[r2SCAN meta-GGA] Pb3SeTe2 (space group I4/mmm), at 3 gigapascals: average volume per atom = 31.3 Å³/atom
[r2SCAN+D3(BJ)-ATM] C10H8N2S (space group P-1), at 3 gigapascals: calculated lowest direct bandgap = 3.260 eV
[DFT (PBEsol)] Hg3Zn2Te5 (space group I-4m2): C44 = 20.90 GPa, VRH Poisson's ratio = 0.340, longitudinal sound velocity vl (polycrystalline) = 3.045 km s⁻¹, S-wave velocity of the polycrystalline material = 1.500 km s⁻¹, ΘD (elastic) = 158.2 K
[r2SCAN meta-GGA] ZnTe (space group P63mc): unit-cell parameter a = 4.315 Å, c = 14.16 Å, D_calc = 5.612 g/cc, average nearest-neighbor distance = 2.644 Å, minimum first-shell distance around Te = 2.642 Å, longest Te–X distance (X = first-shell neighbor) = 2.654 Å [experiment: ZnTe (cubic, F-43m): density = 5.72 g/cm³ (298 K)]
[DFT-LDA] Pd2CoTi2Si4 (space group P-3m1): average volume per atom = 14.9 Å³/atom
[r2SCAN meta-GGA] SnKCsF6 (space group P312): average volume per atom = 22.6 Å³/atom
[vdW-DF2] MnB4 (space group Pnnm): reflectivity at 589 nm = 43.70 %, index of refraction n for 589 nm light = 4.549, extinction coefficient κ (λ = 589 nm) = 1.236, index of refraction n for 193 nm light = 2.127, extinction coefficient κ (λ = 193 nm) = 1.882
[DFT (PBEsol)] Sb2B2P3As (space group P3m1), lattice fixed to that of Al2B2P3As: DOS within ~0.2 eV of EF = 0.331 states/eV per atom
[DFT (PBEsol)] WScMg2O6 (space group R3): ΔHf = -2.73 eV per atom
[r2SCAN meta-GGA] NbRb2Br2I4 (space group I4/mmm): ΔHf = -1.37 eV per atom
[r2SCAN meta-GGA] Pt3CoNb4Si4 (space group Pm): D_calc = 10.64 g/cc, average nearest-neighbor distance = 2.462 Å, unit-cell parameter a = 6.415 Å, b-axis lattice constant = 3.759 Å, c = 7.304 Å, angle β between the conventional lattice vectors a and c = 90.38 °
[PET-OMat-S+D3(BJ) (machine-learned potential)] C18H16N2O4 (space group P-1), at 3 gigapascals (remark: without LO-TO splitting): highest optical phonon frequency at Γ = 3203 cm⁻¹